Task: estimate the GGA-PBE result for the (11-20) surface of GaAlN2 [P3m1] (9.4 Å film).
Answer: E$_{vac}$ − E$_{VBM}$ 5.82 eV